Calculated properties

At the r2SCAN meta-GGA level, Cd substituting for Mn in CrMn2Si (Fm-3m) (1 in 16) shows a DOS within ~0.4 eV of E_F of 0.657 states/eV per atom.
According to r²SCAN+D3(BJ), Mg3Y3PtSi2 (P-62m, No. 189) has a DOS within ~0.4 eV of E_F of 0.349 states/eV per atom.
According to GAM, a neutral missing P atom (site 3 of 4) in Ta3NbP4 (Pmm2, No. 25) (32 atoms/cell) has a DOS within ~0.4 eV of E_F of 0.289 states/eV per atom.
According to r²SCAN+rVV10, Fe replacing Ga in V8Ga2C3N3 (P-3m1, No. 164) (dopant: Fe, 25%) (remark: doubtful) has a DOS within ~0.4 eV of E_F of 0.624 states/eV per atom, a spin polarization P close to the Fermi level of 8.96 %, a total magnetization of the cell of 3.163 Bohr magnetons and a largest single-site spin moment (m_max) of 2.942 Bohr magnetons.
At the vdW-DF3-opt2 level, Ba4N2F (R-3m, No. 166) shows a DOS within ~0.4 eV of E_F of 0.291 states/eV per atom.
According to DFT-LDA, Zr replacing Y (17-fold site) in Y3Ag3Ga8 (C2/m, No. 12) (1 out of 6) has a DOS within ~0.4 eV of E_F of 0.338 states/eV per atom.
At the v2-sregTM level, Ti7C3N4 (R-3m, No. 166) shows a DOS within ~0.4 eV of E_F of 0.328 states/eV per atom.
According to r²SCAN+SOC, a neutral P vacancy in SrCuP (P-6m2) (24-atom cell) has a DOS within ~0.4 eV of E_F of 0.312 states/eV per atom.
At the DFT-LDA level, WV2MoSe8 (Cm, No. 8) shows a DOS within ~0.4 eV of E_F of 0.446 states/eV per atom.
According to DFT (PBEsol), a neutral missing Ga atom in TiPt2Ga (Pmmn, No. 59) (32 atoms/cell) has a DOS within ~0.4 eV of E_F of 0.534 states/eV per atom.
According to DFT (PBEsol), La4Y4SnGe3O2 (Amm2, No. 38) has a DOS within ~0.4 eV of E_F of 0.767 states/eV per atom and a mixing enthalpy with respect to I4/mmm La2Y2Sn2O and I4/mmm La2Y2Ge2O of 6.973 meV atom⁻¹.
At the DFT-LDA level, a neutral Rh vacancy in Ca2RhZn3 (R-3m) (24-atom cell) shows a DOS within ~0.4 eV of E_F of 0.575 states/eV per atom.
At the HSE06 hybrid DFT level, Au replacing Ni (16-fold site) in NbNi5 (F-43m, No. 216) (dopant: Au, 20%) shows a DOS within ~0.4 eV of E_F of 0.493 states/eV per atom.
According to HSEsol, Ga substituting for Ge (site 3 of 3) in Ca5Ge3O (Fmmm) (1 in 12) has a DOS within ~0.4 eV of E_F of 0.373 states/eV per atom.
At the r2SCAN meta-GGA level, D022 Pd3In shows a DOS within ~0.4 eV of E_F of 0.484 states/eV per atom.
According to vdW-DF3-opt1, Sc replacing Ta in TaS2 (tantalum disulphide) (R-3m, No. 166) (dopant: Sc, 8.33%) (remark: doubtful: the cells may differ in a second way, such as a distortion that only some of them made, so their differences needn't come from the stated change) has a DOS within ~0.4 eV of E_F of 0.344 states/eV per atom.